{"compound": "H-transfer step from adsorbed CCH2CH2CH(O)CHC to the Ru(0001) surface, CCH2CH2CH(O)CHC* → CCH2CHCH(O)CHC* + H*", "method": "harmonic transition-state theory on r2SCAN+rVV10//rev-vdW-DF2", "remark": "the same calculation in rev-vdW-DF2 missed its lab check on barriers", "log10 of the forward rate constant in s⁻¹ (200 °C)": 2.7, "log10 of the forward rate constant in s⁻¹ (300 °C)": 4.6, "log10 of the forward rate constant in s⁻¹ (400 °C)": 6.0, "log10 of the backward rate constant in s⁻¹ (300 °C, per site at unit coverages)": 6.8}
{"compound": "amorphous Ga2O3", "system": "O atom (bonded to 3 Ga; to 4 Ga without the defect; 3.35 Å from the defect) at interstitial H (charge +1; as a hydroxyl; nearest metals Ga at 2.5 Å, Ga at 2.6 Å, Ga at 2.6 Å, Ga at 3.2 Å and Ga at 3.3 Å)", "method": "HSE06 on r2SCAN geometries", "remark": "such values missed their lab check; a learned potential made the glass", "quadrupole coupling C_Q of ¹⁷O [MHz]": 3.48}
{"compound": "gas-phase oxidative addition MoCp2 + NH3 → MoH(NH2)Cp2", "method": "PW6B95-D3(BJ)//ωB97X-D3(BJ)", "remark": "the same calculation in ωB97M-V missed its lab check on transition metals' reaction enthalpies", "reaction enthalpy at 298 K [kJ/mol]": -40.1}
{"compound": "methylated amorphous SiO2 (a model of SiOCH), with 2.8 Si-CH3 and 1.4 OH per nm²", "system": "reaction C8H18O3P* + H* → OctPO3H2 at a full inhibitor layer of octylphosphonic acid (bound by OctPO3H2 + OH* → PC8H18O3* + H2O; 0.7 per nm²), 1.45 nm² cell", "method": "ωB97M-V//r2SCAN+rVV10", "remark": "r2SCAN+rVV10 missed its lab check on layers' densities and losses; crowded by its periodic images; one patch of a glass that a learned potential made; the products lie above the transition state; the saddle may be that of another motion; the slab may have a lower form", "activation barrier [eV]": 0.94}